First-principles data

| Formula | Space group | Theory | Second-order elastic constant C33 [GPa] | Second-order elastic constant C44 [GPa] | Poisson's ratio (Voigt–Reuss–Hill average) | Longitudinal acoustic velocity (polycrystalline average) [km s⁻¹] | Transverse acoustic velocity vT in polycrystalline form [km s⁻¹] | Debye temperature from elastic constants [K] |
|---|---|---|---|---|---|---|---|---|
| HfZr2Pd | P4/mmm | PBEsol | 140.5 | 76.29 | 0.325 | 4.447 | 2.264 | 279.2 |
| caesium hexachloroantimonate | R-3, #148 | PBEsol | 24.72 | 3.10 | 0.296 | 1.972 | 1.061 | 113.3 |